Calculated properties

crystal & symmetry & functional & remark & result \\
\hline
LaMn$_2$B$_2$ & #139 & DFT-r2SCAN & - & energy by which FM order is favored over the best competing order 36 meV per magnetic atom \\
Y$_6$Co$_2$Ga & #71 & DFT-r2SCAN & - & net magnetic moment μ 0.0 μ_B/atom \\
CePd6Bi & Fm-3m & DFT-r2SCAN & - & mass density 11.68 g/cm3; formation energy ΔE$_{cp}$ relative to the most competing phases 33 meV per atom; cohesive energy E$_c$ 4.36 eV/atom; DOS at the Fermi level 0.81 per eV per atom \\
Sr$_3$NiRu$_2$O$_9$ & #15 & DFT-r2SCAN & - & E$_f$ -2.1 eV/atom \\
cubic ScF$_3$ & - & DFT-r2SCAN & - & shear modulus 44 GPa; E 115 GPa \\
Ti$_2$Co$_5$Be$_3$ & #166 & DFT-r2SCAN & - & average volume per atom 10 Å³ per atom \\
LiV$_2$O$_4$ & #10 & r2SCAN+U & - & maximum magnetic moment on an individual atom 1.45 μB; saturation magnetization 0.00 T; energy by which FM order is favored over the best competing order 0.0 meV per magnetic atom \\
YScSi3 & Fmmm & DFT-r2SCAN & - & E$_f$ -0.7 eV/atom \\
Cs$_3$TlF$_6$ & #148 & DFT-r2SCAN & - & net magnetic moment μ 0.0 μ_B/atom \\
Gd(OH)3 & P63/m & DFT-r2SCAN & - & E$_f$ -2.1 eV/atom \\
Li$_2$CdTiO$_4$ & #121 & r2SCANh & - & computed E$_g$^dir 5.15 eV; mass density 4.20 g/cm3; formation energy ΔE$_{cp}$ relative to the most competing phases 59 meV per atom \\
Cs2MgVF6 & Fm-3m & r2SCAN+U & the magnetic order is undecided & maximum magnetic moment on an individual atom 2.35 μB; saturation magnetization 0.23 T; energy by which FM order is favored over the best competing order 0.0 meV per magnetic atom \\